Simulation summary

Q: What does DFT (r2SCAN) give for BaRhH3 (C2221, #20)?
A: The r2SCAN gap without the coupling is 0.98 eV.

Q: What does DFT (r2SCAN) give for Fe4Co (C2/m, #12)?
A: The reflectance (450 nm) is 51 %, the reflectance (550 nm) is 53 %, the reflectance (633 nm) is 57 % and the reflectance (650 nm) is 58 %.

Q: What does r²SCAN+rVV10 give for Cs4Pb3Cl10 (I4/mmm, #139)?
A: The electrons per atom (filled shells, Cs 5p) is 6.0, the band centre from the valence band top (filled shells, Cs 5p) is -8.04 eV, the electrons per atom (filled shells, Pb 6s) is 1.9, the band centre from the valence band top (filled shells, Pb 6s) is -6.68 eV, the electrons per atom (filled shells, Pb 6p) is 1.3 and the electrons per atom (filled shells, Cl 3p) is 5.6.

Task: estimate the DFT (r2SCAN) result for Mg5In2 (Cmcm, #63).
Answer: colour CIELAB (L*) 93, colour CIELAB (a*) 0.00, colour CIELAB (b*) -1 and colour CIELAB (C*) 1

Task: estimate the DFT (r2SCAN) result for YPt10Bi (Pmmm).
Answer: interband ε2 (0.5 eV) 115, interband ε2 (0.75 eV) 67, interband ε2 (1 eV) 48, interband ε2 (1.25 eV) 38, interband ε2 (1.5 eV) 30 and interband ε2 (2 eV) 24

Q: What does r²SCAN+U+rVV10 shifted to the HSE06 gap give for CsMgTiI6 (C2, #5)?
A: The refractive index at 589 nm (at 20° from c) is 2.00, the refractive index at 589 nm (at 21° from a) is 2.05 and the refractive index at 589 nm (along b) is 2.07.

Task: estimate the r²SCAN+rVV10 result for Sn3Sb4 (R-3m, #166) (remark: metallic, and in good metals electrons carry most of the heat).
Answer: bulk over shear modulus 1.66, longitudinal sound speed 3.44 km/s, transverse sound speed 1.99 km/s, mean sound speed 2.21 km/s, Debye temperature 213 K and minimum lattice thermal conductivity 0.44 W/(m K)

Q: What does DFT (r2SCAN) give for Sr3Ir4Zn2 (C2/m, #12)?
A: The elastic constant (C46) is 9.0 GPa.

Task: estimate the DFT (r2SCAN) result for BaSr2Sc2O6 (I4/mmm, #139).
Answer: mean electron mass 1.10 m_e

Q: What does r²SCAN+rVV10 give for Ba2Sn2S5 (C2/m)?
A: The band centre from the Fermi level (filled shells, S 3p) is -3.14 eV.

Task: estimate the r²SCAN+rVV10 result for Tl3HgNp3S8 (P-1).
Answer: volume 27.5 Å³/atom

Task: estimate the DFT (r2SCAN) result for NiRh5Se8 (F-43m).
Answer: nearest neighbours (Ni–Se) 2.31 Å and nearest neighbours (Rh–Se) 2.37 Å